Formula  Symmetry  System  Method  Density of electronic states g(E) within roughly 0.4 eV on either side of the Fermi level [states/eV per atom]
monoclinic SnHf2MoS8 (tin hafnium molybdenum sulfide)  C2/m, #12  neutral interstitial lithium, 24-atom host supercell  r2SCAN  0.369